{"formula": "ScNiAs", "sg": "F-43m, #216", "xc": "DFT-r2SCAN", "calculated band-gap energy [eV]": 0.58}
{"formula": "ZnHfRuO6", "sg": "Pna21", "xc": "DFT-r2SCAN", "remark": "the magnetic order is undecided", "site magnetic moment (max.) [μ_B]": 0.92, "magnetisation μ0M [T]": 0.00, "energy by which FM order is favored over the best competing order [meV per magnetic atom]": -0.7}
{"formula": "Rb3SeS2", "sg": "P-62m, #189", "xc": "derived from G₀W₀@HSE06", "G0W0 correction to the HSE06 band gap [eV]": 1.59}
{"formula": "Ti5Ge", "sg": "P21/m", "xc": "DFT-r2SCAN", "formation energy per atom [eV per atom]": -0.29}
{"formula": "K2Mg3Pb2", "sg": "Ibam, #72", "xc": "r2SCANh", "calculated density [g/cm3]": 4.45, "energy relative to the most stable decomposition products [meV/atom]": 49}
{"formula": "Ga2AlSbTe6", "sg": "P-1, #2", "xc": "r2SCAN+rVV10", "net magnetization [μB per atom]": 0.00}
{"formula": "YZrNi2Si2", "sg": "P63/mmc", "xc": "DFT-r2SCAN", "bulk modulus B [GPa]": 133}
{"formula": "NbNiSi", "sg": "Pnma, #62", "xc": "DFT-r2SCAN", "calculated density [g/cm3]": 7.43, "energy relative to the most stable decomposition products [meV/atom]": -47, "atomisation energy per atom [eV per atom]": 6.01, "DOS at EF [per eV per atom]": 0.61}
{"formula": "ZnCo3N4", "sg": "P-43m, #215", "xc": "DFT-r2SCAN", "bulk modulus B [GPa]": 169}
{"formula": "TiSi7C8", "sg": "P3m1", "xc": "derived from evGW0 from r2SCAN and from G₀W₀@r2SCAN", "Eg(evGW0) − Eg(G0W0) [eV]": 0.13}
{"formula": "NiRh2Sb3", "sg": "P63/mcm, #193", "xc": "r2SCAN+rVV10", "formation energy per atom [eV per atom]": -0.41}
{"formula": "Bi2MgO6 (magnesium bismuthate)", "sg": "P42/mnm, #136", "xc": "G0W0 with spin-orbit coupling", "calculated band-gap energy [eV]": 1.20, "experiment": "optical gap 1.8 eV (diffuse reflectance)"}
{"formula": "TiMoP2", "sg": "Imm2", "xc": "the RPA on formation and cohesion (on r2SCAN's orbitals)", "remark": "from hcp Ti", "RPA formation energy [eV per atom]": -0.93}
{"formula": "MgHfZn2", "sg": "Cmcm", "xc": "DFT-r2SCAN", "calculated band-gap energy [eV]": 0.00}
{"formula": "Mn3Co (221)", "sg": "P42/mnm, #136", "xc": "DFT-r2SCAN", "surface energy per unit area [J/m^2]": 2.01}
{"formula": "Ta3Te5", "sg": "C2/m", "xc": "r2SCAN+rVV10", "formation energy per atom [eV per atom]": -0.40}
{"formula": "Gd2Si2O7", "sg": "Pnma", "xc": "DFT-r2SCAN", "bulk modulus B [GPa]": 117}
{"formula": "CaCu2MnTc4O12", "sg": "Immm, #71", "xc": "r2SCAN+U+rVV10", "calculated density [g/cm3]": 6.29, "energy relative to the most stable decomposition products [meV/atom]": 20}
{"formula": "RaRhCuH6", "sg": "P-6m2, #187", "xc": "DFT-r2SCAN", "formation energy per atom [eV per atom]": -0.29}
{"formula": "Gd2Nb2O7", "sg": "Fd-3m, #227", "xc": "DFT-r2SCAN", "remark": "the magnetic order is undecided", "net magnetization [μB per atom]": 0.00}
{"formula": "Ti2OSe2", "sg": "P63/m, #176", "xc": "HSE06+D3", "calculated band-gap energy [eV]": 0.47}
{"formula": "Rb3K(BF4)4 (20-1)", "sg": "P21/m, #11", "xc": "DFT-r2SCAN", "surface energy per unit area [J/m^2]": 0.20}
{"formula": "Mg2SiTe4", "sg": "P-42c, #112", "xc": "r2SCAN+rVV10", "volume per atom [Å³/atom]": 39.5}
{"formula": "SrB2O3(OH)2", "sg": "P2/c", "xc": "r2SCAN+rVV10", "net magnetization [μB per atom]": 0.00}